Simulation summary

| crystal | case | theory | remark | ΔEB(O 1s, initial state) with respect to the pristine-film O average [eV] | initial-state O 1s core-level binding energy shift relative to the same atom in the defect-free structure [eV] |
|---|---|---|---|---|---|
| amorphous InGaZnO4 | O atom (bonded to 2 In, 1 Ga and 1 Zn; 3.63 Å from the defect) at an O vacancy (charge +2; the missing O was bonded to 3 In and 1 Zn; nearest metals In at 2.1 Å, Zn at 2.2 Å, In at 2.4 Å, In at 2.9 Å and Ga at 3.0 Å) | DFT (r2SCAN) | not checked against measurements; a learned potential made the glass; without the cell's charged background, about 0.2 eV higher per unit of positive charge; with the core hole its sign may differ | 0.35 | -0.13 |